An O atom (bonded to Mo) of intact adsorbed MoO2Cl2 on bare wurtzite ZnO(10-10) (coverage 0.75 per nm²) was studied in r2SCAN+rVV10 (remark: partly dissociated, with a bond stretched by over 18%; at best metastable, as a reacted form is lower), where its bond length O-Mo equals 1.67 Å and its height above the adsorbate-free surface's top heavy atom equals 2.8 Å.